RhH(CO)4(a) → RhH(CO)3(a) + CO(a) on the rhodium (111) surface by r2SCAN+rVV10//rev-vdW-DF2 (remark: the same calculation in rev-vdW-DF2 missed its lab check; the barrier may be far too high, as the path may not begin at the reactant's lowest pose; it probably has a faster way to split; the slab's lower magnetic state isn't used) => transition-state energy referenced to the vapour-phase reactant -4.15 eV
reaction NiCp2* → Ni(cyclo[CCHCHCHCH])(Cp)* + H* on Ni/Si-terminated NiSi(111) precovered with 2.6 H per nm², A = 1.54 nm² by optB88-vdW//rev-vdW-DF2 (remark: the same calculation in rev-vdW-DF2 missed its lab check on clean surfaces' barriers; any barrier to entering the layer is left out) => transition-state energy referenced to the vapour-phase reactant -0.55 eV